First-principles data

triclinic Al1 Br6 Rb1 (space group P1) by DFT (PBEsol) => heat of formation -1.20 eV atom⁻¹